First-principles data

Si–O cleavage reaction Si(CH3)(OH)2–OSiH3 + H2O in aqueous solution (ethylenediamine-assisted, cluster model of low-k OSG), microsolvated by 3 extra waters, 1 mol/L etchant, associative route by r2SCAN-D4/SMD//B3LYP-D4 (remark: this method missed its lab check) => activation free energy at 25 °C (largest rise from the reactants or any earlier minimum) 61.7 kJ mol⁻¹, common logarithm of the transition-state theory (TST) rate per bond per second in 1 molar etchant at 25 °C 2.0